{"formula": "Cu2ZnSiTe2S2", "sg": "Fmm2", "xc": "DFT (r2SCAN)", "E_form [eV atom⁻¹]": -0.4}
{"formula": "LuCuGa2", "sg": "Cmcm", "case": "(112) surface", "xc": "DFT (r2SCAN)", "work function Φ [eV]": 4.1}